Computed values

cubic rubidium hexabromostannate was studied in an optimally tuned hybrid (PBE-based), where its SR exact-exchange weight from optimal tuning equals 41.2 % and its second central moment of the Wannier function used in the tuning procedure equals 2.64 Å². Within an optimally tuned hybrid (PBE-based), lithium tungstate-IV is found to have a SR exact-exchange weight from optimal tuning of 24.7 % and a second central moment of the Wannier function used in the tuning procedure of 1.08 Å². Within an optimally tuned hybrid (PBE-based), CsAuTe [Pmma, No. 51] is found to have a SR exact-exchange weight from optimal tuning of 35.0 % and a second central moment of the Wannier function used in the tuning procedure of 3.46 Å². RbSb2O5F [I41md, No. 109] was studied in an optimally tuned hybrid (PBE-based), where its SR exact-exchange weight from optimal tuning equals 26.8 % and its second central moment of the Wannier function used in the tuning procedure equals 0.86 Å².